Computed values

[DFT-HSE06] Mg3Pt2Au (P4/mmm), -1.5% biaxial strain in the (110) plane: lowest optical phonon at the zone centre (negative if imaginary) = 59.63 cm⁻¹